Compound & Symmetry & Functional & net magnetic moment μ [μB per atom] \\
\hline
tetragonal LaAg8Ga4 & I4/mcm, no. 140 & PBEsol & 0.00 \\